When SrAuSn (P-6m2) is calculated with DFT-r2SCAN, the mean Bader basin volume (Sr) is 19.3 Å³, the mean Bader basin volume (Au) is 31.7 Å³ and the mean Bader basin volume (Sn) is 30.8 Å³.
We ran DFT-r2SCAN on RhPdSn (Pnma) and found that its mean Bader basin volume (Rh) is 17.0 Å³, its mean Bader basin volume (Pd) is 16.4 Å³ and its mean Bader basin volume (Sn) is 15.2 Å³.
When CuAgZn2 (I-4m2) is calculated with DFT-r2SCAN, the mean Bader basin volume (Cu) is 13.3 Å³, the mean Bader basin volume (Ag) is 17.0 Å³ and the mean Bader basin volume (Zn) is 12.9 Å³.
We ran DFT-r2SCAN on Ag3Cr2O8 (Cmce) and found that its mean Bader basin volume (Ag) is 15.8 Å³, its mean Bader basin volume (Cr) is 7.4 Å³ and its mean Bader basin volume (O) is 14.1 Å³.
We ran r2SCAN+rVV10 on Ac2Ni2I (P-6m2) and found that its mean Bader basin volume (Ac) is 28.9 Å³, its mean Bader basin volume (Ni) is 19.2 Å³ and its mean Bader basin volume (I) is 43.8 Å³.
We ran DFT-r2SCAN on LaPaPt2Ge2 (P-3m1) and found that its mean Bader basin volume (La) is 22.0 Å³, its mean Bader basin volume (Pa) is 19.6 Å³, its mean Bader basin volume (Pt) is 24.3 Å³ and its mean Bader basin volume (Ge) is 19.8 Å³.
When YScCuAl (F-43m) is calculated with DFT-r2SCAN, the mean Bader basin volume (Y) is 16.5 Å³, the mean Bader basin volume (Sc) is 12.9 Å³, the mean Bader basin volume (Cu) is 23.6 Å³ and the mean Bader basin volume (Al) is 29.2 Å³.
We ran DFT-r2SCAN on Sr2CuAl (Amm2) and found that its mean Bader basin volume (Sr) is 24.6 Å³, its mean Bader basin volume (Cu) is 39.2 Å³ and its mean Bader basin volume (Al) is 35.6 Å³.
We ran DFT-r2SCAN on LiScGeO4 (Pnma) and found that its mean Bader basin volume (Li) is 3.2 Å³, its mean Bader basin volume (Sc) is 8.5 Å³, its mean Bader basin volume (Ge) is 7.7 Å³ and its mean Bader basin volume (O) is 14.9 Å³.
When Ta2Nb6Mo (P-1) is calculated with DFT-r2SCAN, the mean Bader basin volume (Ta) is 18.8 Å³, the mean Bader basin volume (Nb) is 17.1 Å³ and the mean Bader basin volume (Mo) is 19.1 Å³.
We ran DFT-r2SCAN on Pb5Ga3F19 (I4cm) and found that its mean Bader basin volume (Pb) is 21.3 Å³, its mean Bader basin volume (Ga) is 6.5 Å³ and its mean Bader basin volume (F) is 13.9 Å³.
We ran DFT-r2SCAN on YSc2Pd4Al (R-3m) and found that its mean Bader basin volume (Y) is 15.5 Å³, its mean Bader basin volume (Sc) is 10.8 Å³, its mean Bader basin volume (Pd) is 24.6 Å³ and its mean Bader basin volume (Al) is 9.1 Å³.
When Hf3Ga (Cmcm) is calculated with DFT-r2SCAN, the mean Bader basin volume (Hf) is 19.9 Å³ and the mean Bader basin volume (Ga) is 22.4 Å³.
When Co2Ni9Zn (P4/mmm) is calculated with DFT-r2SCAN, the mean Bader basin volume (Co) is 10.3 Å³, the mean Bader basin volume (Ni) is 10.9 Å³ and the mean Bader basin volume (Zn) is 10.4 Å³.
When Bi2(SO4)3 (C2/c) is calculated with DFT-r2SCAN, the mean Bader basin volume (Bi) is 17.1 Å³, the mean Bader basin volume (S) is 3.6 Å³ and the mean Bader basin volume (O) is 16.5 Å³.
When YP2O7 (Pa-3) is calculated with DFT-r2SCAN, the mean Bader basin volume (Y) is 12.6 Å³, the mean Bader basin volume (P) is 2.8 Å³ and the mean Bader basin volume (O) is 18.7 Å³.
When LuTa3O9 (Pnma) is calculated with DFT-r2SCAN, the mean Bader basin volume (Lu) is 11.8 Å³, the mean Bader basin volume (Ta) is 8.9 Å³ and the mean Bader basin volume (O) is 12.3 Å³.
When SrRhGe2 (Cmcm) is calculated with DFT-r2SCAN, the mean Bader basin volume (Sr) is 18.6 Å³, the mean Bader basin volume (Rh) is 21.7 Å³ and the mean Bader basin volume (Ge) is 22.1 Å³.
We ran DFT-r2SCAN on Li8AmO6 (R-3) and found that its mean Bader basin volume (Li) is 3.0 Å³, its mean Bader basin volume (Am) is 15.7 Å³ and its mean Bader basin volume (O) is 17.2 Å³.
We ran r2SCAN+rVV10 on BaAgInP2 (C2/m) and found that its mean Bader basin volume (Ba) is 29.7 Å³, its mean Bader basin volume (Ag) is 19.7 Å³, its mean Bader basin volume (In) is 20.9 Å³ and its mean Bader basin volume (P) is 30.2 Å³.
When Cs6PbS4 (P63mc) is calculated with r2SCAN+rVV10, the mean Bader basin volume (Cs) is 38.4 Å³, the mean Bader basin volume (Pb) is 27.9 Å³ and the mean Bader basin volume (S) is 39.6 Å³.
We ran DFT-r2SCAN on Y4ScAg5 (P4/mmm) and found that its mean Bader basin volume (Y) is 17.1 Å³, its mean Bader basin volume (Sc) is 12.6 Å³ and its mean Bader basin volume (Ag) is 29.8 Å³.
We ran DFT-r2SCAN on TlHgAlF6 (Imma) and found that its mean Bader basin volume (Tl) is 30.1 Å³, its mean Bader basin volume (Hg) is 17.7 Å³, its mean Bader basin volume (Al) is 3.0 Å³ and its mean Bader basin volume (F) is 13.9 Å³.
When Co2Se (Cmcm) is calculated with r2SCAN+rVV10, the mean Bader basin volume (Co) is 11.0 Å³ and the mean Bader basin volume (Se) is 25.0 Å³.
We ran r2SCAN+rVV10 on Cs2TiPo3 (Cmcm) and found that its mean Bader basin volume (Cs) is 41.8 Å³, its mean Bader basin volume (Ti) is 13.0 Å³ and its mean Bader basin volume (Po) is 56.3 Å³.
We ran DFT-r2SCAN on EuNiAl4Si2 (P4/mmm) and found that its mean Bader basin volume (Eu) is 18.9 Å³, its mean Bader basin volume (Ni) is 30.5 Å³, its mean Bader basin volume (Al) is 8.3 Å³ and its mean Bader basin volume (Si) is 27.3 Å³.
We ran DFT-r2SCAN on TaNiRuPd (Pmmm) and found that its mean Bader basin volume (Ta) is 12.6 Å³, its mean Bader basin volume (Ni) is 11.7 Å³, its mean Bader basin volume (Ru) is 15.8 Å³ and its mean Bader basin volume (Pd) is 15.6 Å³.
We ran r2SCAN+rVV10 on C10H11ClO4S (P21) and found that its mean Bader basin volume (C) is 9.8 Å³, its mean Bader basin volume (H) is 6.1 Å³, its mean Bader basin volume (O) is 16.0 Å³, its mean Bader basin volume (S) is 5.5 Å³ and its mean Bader basin volume (Cl) is 29.2 Å³.
We ran DFT-r2SCAN on Zr2TaFe (P4mm) and found that its mean Bader basin volume (Zr) is 19.0 Å³, its mean Bader basin volume (Ta) is 19.7 Å³ and its mean Bader basin volume (Fe) is 16.8 Å³.
We ran DFT-r2SCAN on La3YIn2 (Pmc21) and found that its mean Bader basin volume (La) is 28.8 Å³, its mean Bader basin volume (Y) is 23.6 Å³ and its mean Bader basin volume (In) is 40.5 Å³.
We ran DFT-r2SCAN on LiZnGaF6 (P42nm) and found that its mean Bader basin volume (Li) is 3.0 Å³, its mean Bader basin volume (Zn) is 8.5 Å³, its mean Bader basin volume (Ga) is 6.5 Å³ and its mean Bader basin volume (F) is 13.1 Å³.
When Ca3Pd3In (Cmcm) is calculated with DFT-r2SCAN, the mean Bader basin volume (Ca) is 14.9 Å³, the mean Bader basin volume (Pd) is 30.4 Å³ and the mean Bader basin volume (In) is 27.0 Å³.